Calculated properties

[r2SCAN meta-GGA] gallium arsenide (GaAs), Ga-site Mg complexed with an As-site vacancy (MgGa–VAs), charge 0, atom: As with 3 Ga at 2.42 to 2.44 Å and 1 Mg at 2.60 Å, 2.6 Å from the defect: net Bader charge on As in the ground state = -0.91 e, change in As Bader charge relative to the perfect crystal = -0.24 e
[DFT (PBEsol)] Ru (space group P6₃/mmc), S atom adsorption on the (0001) surface, unreconstructed, stepped (011̄9) surface, average terrace width 10.5 Å, A and B steps alternating, at the close-packed B step (triangular microfacet), S adsorbed at the step at one per 8.1 Å of step, bonded to 1 step-foot Ru, 2 terrace Ru and 2 upper-edge Ru: z − z(unrelaxed step edge) = -0.35 angstrom, Δx from the unrelaxed step edge (+x towards the lower terrace) = 2.10 angstrom, d_min(S-Ru) = 2.29 angstrom
[RPBE] interfacial W at coincident Cu(111)/Ti(0001), 1 solute per 0.66 nm², 4:3 surface unit cell match, twist angle 30°, Ti strain -0.6% and -0.6% (remark: not checked against measurements; an idealized interface, with no sites tried inside the Ti): segregation energy at the preferred site with respect to the substitutional position in bulk Cu (negative = exothermic) = -0.76 eV
[CCSD(T)//ωB97X-D3(BJ)] VOCl₂ + SiCl₄ abstraction channel of the gas-phase VOCl₃ + SiCl₃ reaction (remark: the same calculation in ωB97M-V missed its lab check on transition metals' reaction enthalpies): enthalpy of reaction at 298 K = -141.7 kJ/mol